- H2S adsorbed on α-cristobalite SiO2(101) with 4.9 OCH3 per nm², coverage 0.61 per nm², intact: r²SCAN+rVV10 (remark: not checked against measurements; distant slab atoms move, so it may depend on the cell's size) adsorption energy (negative if bound) -0.31 eV
- hexafluoroacetylacetone (enol) adsorbed on bare TiN(100), coverage 0.86 per nm², intact: r²SCAN+rVV10 in VASP (remark: this method missed its lab check; at best metastable, as a reacted form is lower in r2SCAN+rVV10) adsorption energy (negative if bound) -3.38 eV
- CO adsorbed on bare InP(110), coverage 0.68 per nm², intact: rev-vdW-DF2//r²SCAN+rVV10 (remark: the same calculation in r2SCAN+rVV10 missed its lab check) adsorption energy (negative if bound) -0.32 eV
- RuCp2 adsorbed on aminated monoclinic HfO2(001), with 3.8 bridging NH2 and 3.8 bridging OH per nm², coverage 0.95 per nm², intact: ωB97M-V//r²SCAN+rVV10 (remark: not checked against measurements; the surface is metastable, as it has a lower form) adsorption energy (negative if bound) -0.78 eV
- Ir(EtCp)(cod) adsorbed on Al/Ir-terminated IrAl(110), cod: 1,5-cyclooctadiene: RPBE//rev-vdW-DF2 (remark: the same calculation in rev-vdW-DF2 missed its lab check) adsorption energy (negative if bound) 0.47 eV, formation energy (against Ir(s), CH4(g) and H2(g)) 18.16 eV
- Si2Cl6/Mo3Si(110) (Si-terminated): rev-vdW-DF2 (remark: this method missed its lab check) adsorption energy (negative if bound) -0.66 eV, formation energy (against HCl(g), SiH4(g) and H2(g)) -5.40 eV
- RuCl2(CO)3/RuAl(100) (Al-terminated): rev-vdW-DF2 (remark: this method missed its lab check; some starts fell apart, so it may be short-lived) adsorption energy (negative if bound) -4.45 eV, formation energy (against Ru(s), CH4(g), H2O(g), HCl(g) and H2(g)) 1.58 eV
- HfCp2Me2 adsorbed on bare Cu(111), coverage 1.14 per nm², intact: r²SCAN+rVV10 (remark: this method missed its lab check) adsorption energy (negative if bound) -0.93 eV
- Si(nPr)Cl3 adsorbed on hydroxylated monoclinic ZrO2(-111), with 4.5 bridging OH per nm², coverage 0.75 per nm², intact: ωB97M-V//r²SCAN+rVV10 (remark: not checked against measurements; partly dissociated, with a bond stretched by over 18%; at best metastable, as a reacted form is lower in r2SCAN+rVV10; a bond of the surface opens) adsorption energy (negative if bound) -2.20 eV
- atomic N adsorbed on amorphous Si3N4 with 4.3 NH2 and 4.3 NH per nm², coverage 0.86 per nm²: ωB97M-V//r²SCAN+rVV10 (remark: not checked against measurements; one small patch, and a learned potential made the glass; the surface is metastable, as it has a lower form; a bond of the surface opens) adsorption energy (negative if bound) -2.94 eV, adsorption energy (against half a free N2 molecule) 2.07 eV
- Al(N(CH3)2)2I adsorbed on Al-terminated γ-TiAl(110): rev-vdW-DF2 (remark: this method missed its lab check) adsorption energy (negative if bound) -2.92 eV, formation energy (against Al(s), CH4(g), NH3(g), HI(g) and H2(g)) -0.62 eV
- MoCl5 on a Si(100)-(2×1) slab whose dimers each hold one NH2 and one H, with all NH2 on the same side of the row, coverage 0.85 per nm², intact: ωB97M-V//r²SCAN+rVV10 (remark: not checked against measurements; partly dissociated, with a bond stretched by over 18%; a bond of the surface opens) adsorption energy (negative if bound) -2.65 eV
- adsorbed CH3NCNCH3 on the Si-terminated (111) surface of CoSi2 at a preadsorbed Si coverage of 16.1 atoms nm⁻², 1.12 nm² cell: r²SCAN+rVV10//rev-vdW-DF2 (remark: the same calculation in rev-vdW-DF2 missed its lab check on clean surfaces) adsorption energy (negative if bound) -1.86 eV, change in adsorption energy from the clean surface (positive if weaker) 0.96 eV
- O2 adsorbed on the Ru(0001) surface with 1.3 preadsorbed EtCp ligands per nm², 1.59 nm² cell: optB88-vdW//rev-vdW-DF2 (remark: the same calculation in rev-vdW-DF2 missed its lab check on clean surfaces; an adsorbed state may be short-lived; only a state on top of the layer, and a chemisorbed one may have been missed) adsorption energy (negative if bound) -0.23 eV
- O adatom on clean α-Al2O3(0001), coverage 0.73 per nm²: r²SCAN+rVV10 (remark: not checked against measurements) adsorption energy (negative if bound) -2.04 eV, adsorption energy (against half a free O2 molecule) 0.80 eV
- Ti(NMe2)4 adsorbed on hydroxylated hexagonal La2O3(0001), with 10.0 OH per nm², coverage 0.83 per nm², intact: rev-vdW-DF2//r²SCAN+rVV10 (remark: not checked against measurements; one of several forms of this termination; the surface is metastable, as it has a lower form) adsorption energy (negative if bound) -0.92 eV
- TiCl4/anatase TiO2(001) adsorption system with a bare substrate, coverage 0.78 per nm², intact: r²SCAN+rVV10 (remark: not checked against measurements; partly dissociated, with a bond stretched by over 18%; the real surface's reconstruction is left out; at best metastable, as a reacted form is lower in r2SCAN+rVV10; a bond of the surface opens) adsorption energy (negative if bound) -3.55 eV
- CO2/NiSi2(111) (Si-terminated): RPBE//rev-vdW-DF2 (remark: the same calculation in rev-vdW-DF2 missed its lab check) adsorption energy (negative if bound) 0.54 eV, formation energy (against H2O(g), CH4(g) and H2(g)) 2.56 eV
- Hf(MeCp)2Me(OMe) adsorbed on bare α-MoO3(010), coverage 0.77 per nm², intact: RPBE-D3//r²SCAN+rVV10 (remark: not checked against measurements; electrons probably enter the slab's conduction band, so it's sensitive to the cell and method; at best metastable, as a reacted form is lower in r2SCAN+rVV10) adsorption energy (negative if bound) -0.61 eV
- AlMe2Cl adsorbed on graphite(0001), coverage 0.77 per nm², intact: RPA@PBEsol//r²SCAN+rVV10 (remark: not checked against measurements; counts from the monomer, though the vapour can be largely dimers) adsorption energy (negative if bound) -0.45 eV
- CH3C(CH3)O adsorbed on Si/Ti-terminated Ti5Si3(0001): RPBE//rev-vdW-DF2 (remark: the same calculation in rev-vdW-DF2 missed its lab check; its magnetic state may differ from rev-vdW-DF2's; the program warned about an electronic state) adsorption energy (negative if bound) -1.50 eV, formation energy (against CH4(g), H2O(g) and H2(g)) 1.68 eV
- HCl on fluorinated β-Ga2O3(010) (2.9 terminal F and 8.7 bridging F per nm²), coverage 0.73 per nm², intact: RPA@PBEsol//r²SCAN+rVV10 (remark: not checked against measurements; partly dissociated, with a bond stretched by over 18%; the surface is metastable, as it has a lower form) adsorption energy (negative if bound) -0.72 eV
- adsorbed SiH3Cl on NiSi(111) (mixed Ni/Si termination, 2.6 Si/nm² preadsorbed), 1.16 nm² cell: r²SCAN+rVV10//rev-vdW-DF2 (remark: the same calculation in rev-vdW-DF2 missed its lab check on clean surfaces) adsorption energy (negative if bound) -0.34 eV, change in adsorption energy from the clean surface (positive if weaker) 0.03 eV
- NO on a single free h-BN sheet, coverage 0.74 per nm², intact: RPBE-D3//r²SCAN+rVV10 (remark: not checked against measurements) adsorption energy (negative if bound) -0.13 eV
- SiH2Cl2 adsorbed on Ge(100)-(2×1), with one H on each dimer atom, coverage 0.78 per nm², intact: rev-vdW-DF2//r²SCAN+rVV10 (remark: not checked against measurements) adsorption energy (negative if bound) -0.26 eV
- MeNH2 adsorbed on bare Ir(111), coverage 0.98 per nm², intact: RPBE (remark: the same calculation in r2SCAN+rVV10 missed its lab check) adsorption energy (negative if bound) -0.76 eV
- HfCl4 on pristine rutile-type SnO2(110), coverage 0.78 per nm², intact: r²SCAN+rVV10 (remark: not checked against measurements; partly dissociated, with a bond stretched by over 18%; depends on the slab's thickness; at best metastable, as a reacted form is lower in r2SCAN+rVV10) adsorption energy (negative if bound) -3.27 eV
- Al(CH3CH(CH2)CH3)2Cl adsorbed on Al/Rh-terminated RhAl(110): optB88-vdW//rev-vdW-DF2 (remark: the same calculation in rev-vdW-DF2 missed its lab check; an adsorbate has partly split) adsorption energy (negative if bound) -2.16 eV, formation energy (against Al(s), CH4(g), HCl(g) and H2(g)) 1.62 eV
- SiH3Cl on clean Mo(110), coverage 0.89 per nm², intact: vdW-DF2 (remark: the same calculation in r2SCAN+rVV10 missed its lab check; at best metastable, as a reacted form is lower in r2SCAN+rVV10) adsorption energy (negative if bound) -1.33 eV
- O2 adsorbate on a tetragonal MoSi2(112) slab with Si termination and a pre-existing O adlayer of 7.3 atoms nm⁻², 1.24 nm² cell: r²SCAN+rVV10//rev-vdW-DF2 (remark: the same calculation in rev-vdW-DF2 missed its lab check on clean surfaces; the surface itself rearranges; the layer rearranges into a lower form than its reference; an adsorbed state may be short-lived; it may split as it lands; the layer has a lower arrangement that the search missed; may include a further rebuilding of the surface) adsorption energy (negative if bound) -3.79 eV